Computed values

GLLB-SC gives orthorhombic AlGaS2Se in #36 (+0.8% biaxial strain in the (010) plane) a harmonic mean of the directional hole effective masses of 1.023 mₑ.

HSE06 predicts that Rb2HfCl4Br2 in C2/m (remark: doubtful) has a harmonic mean of the directional hole effective masses of 1.693 mₑ.